Simulation summary

When CuMn2O3 [Cm, No. 8] is calculated with HSE06 hybrid DFT, the largest site-resolved magnetic moment is 3.90 μB, the magnetization is 0.00 T and the energetic preference for ferromagnetism over the lowest-lying alternative ordering is -113 meV per magnetic atom.

We ran r2SCAN meta-GGA on Sc4Fe3CuSn4 [Pm, No. 6] and found that its largest site-resolved magnetic moment is 2.72 μB, its magnetization is 0.00 T, its magnitude of the spin polarization at the Fermi level is 0.00 % and its energetic preference for ferromagnetism over the lowest-lying alternative ordering is -74 meV per magnetic atom.

When Cu3CoFe8O16 [Pmna, No. 53] is calculated with r2SCAN meta-GGA, the largest site-resolved magnetic moment is 3.79 μB, the magnetization is 0.16 T and the energetic preference for ferromagnetism over the lowest-lying alternative ordering is -261 meV per magnetic atom.

We ran HSE06 hybrid DFT on Ca2TcSiO6 [P21/c, No. 14] and found that its largest site-resolved magnetic moment is 1.68 μB, its magnetization is 0.00 T and its energetic preference for ferromagnetism over the lowest-lying alternative ordering is -19 meV per magnetic atom.

We ran r2SCAN+U+rVV10 on FeZrF7 [Cmme] and found that its largest site-resolved magnetic moment is 4.08 μB, its magnetization is 0.00 T and its energetic preference for ferromagnetism over the lowest-lying alternative ordering is -47 meV per magnetic atom.

We ran r2SCAN+rVV10 on LaMg2MnGaP4 [Cm] and found that its largest site-resolved magnetic moment is 3.85 μB, its magnetization is 0.00 T, its magnitude of the spin polarization at the Fermi level is 0.00 % and its energetic preference for ferromagnetism over the lowest-lying alternative ordering is -403 meV per magnetic atom.

When Mn4AsPo2 [I4/mmm, No. 139] is calculated with r2SCAN meta-GGA, the largest site-resolved magnetic moment is 3.98 μB, the magnetization is 0.00 T, the magnitude of the spin polarization at the Fermi level is 0.00 % and the energetic preference for ferromagnetism over the lowest-lying alternative ordering is -277.7 meV per magnetic atom.

When SrCuScF6 [P-1] is calculated with r2SCAN meta-GGA (remark: the magnetic order is undecided), the largest site-resolved magnetic moment is 0.76 μB, the magnetization is 0.02 T, the magnitude of the spin polarization at the Fermi level is 70 % and the energetic preference for ferromagnetism over the lowest-lying alternative ordering is 0.0 meV per magnetic atom.

We ran r2SCAN meta-GGA on ZrNb3Cr2Mn6 [Cm] and found that its largest site-resolved magnetic moment is 3.04 μB, its magnetization is 0.00 T and its magnitude of the spin polarization at the Fermi level is 0.00 %.

We ran r2SCAN meta-GGA on Zr2NbAl [P42/mmc, No. 131] (remark: the magnetic order is undecided) and found that its largest site-resolved magnetic moment is 0.08 μB, its magnetization is 0.07 T, its magnitude of the spin polarization at the Fermi level is 16 % and its energetic preference for ferromagnetism over the lowest-lying alternative ordering is 2 meV per magnetic atom.

We ran r2SCAN+U+rVV10 on BiCoMn2O6 [P-3m1, No. 164] (remark: the magnetic order is undecided) and found that its largest site-resolved magnetic moment is 3.16 μB, its magnetization is 0.98 T, its magnitude of the spin polarization at the Fermi level is 100 % and its energetic preference for ferromagnetism over the lowest-lying alternative ordering is 0.0 meV per magnetic atom.

We ran r2SCAN meta-GGA on MnGa2Si3 [P-4m2, No. 115] (remark: the magnetic order is undecided) and found that its largest site-resolved magnetic moment is 3.29 μB, its magnetization is 0.07 T, its magnitude of the spin polarization at the Fermi level is 1 % and its energetic preference for ferromagnetism over the lowest-lying alternative ordering is -20 meV per magnetic atom.